According to HSE06, cubic caesium hexafluorosilicate (Cs2SiF6) in Fm-3m has a calculated band gap of 9.5 eV.